r2SCAN meta-GGA gives a Br_i center in low-temperature Ru2Ge3 (remark: may include the filling of a band, with the framework broken) a binding energy (BE) of one additional Br atom of -6.00 eV. r2SCAN meta-GGA gives a Br_i center in orthorhombic perovskite NbSrO3 (remark: with the framework broken) a binding energy (BE) of one additional Br atom of -2.82 eV. r2SCAN meta-GGA predicts that a Br_i center in Ti3Se [Cmcm, no. 63] has a binding energy (BE) of one additional Br atom of -1.97 eV, a volume change on inserting one Br atom of 22.9 Å³ and a change in total magnetization of the cell upon insertion of one Br atom of 0.00 μB. r2SCAN meta-GGA predicts that a Br_i center in Hf5CN4 [R-3m, no. 166] (remark: with one N atom pushed out of its site, with the framework broken) has a binding energy (BE) of one additional Br atom of -8.97 eV. r2SCAN meta-GGA gives a Br_i center in monoclinic Al13Co4 [C2/m, no. 12] a binding energy (BE) of one additional Br atom of -3.93 eV, a volume change on inserting one Br atom of 22.9 Å³ and a change in total magnetization of the cell upon insertion of one Br atom of 0.00 μB. r2SCAN meta-GGA predicts that a Br_i center in Ti3Hf2Si4 [P21/c, no. 14] (remark: in a cell of 18 atoms) has a binding energy (BE) of one additional Br atom of -4.12 eV and a volume change on inserting one Br atom of 24.8 Å³. r2SCAN meta-GGA gives a Br_i center in epsilon-SnCu3 [Pmmn, no. 59] (remark: with the framework broken) a binding energy (BE) of one additional Br atom of -3.10 eV. r2SCAN meta-GGA predicts that a Br_i center in GaZr3O [Cmcm, no. 63] (remark: with the framework broken) has a binding energy (BE) of one additional Br atom of -3.82 eV.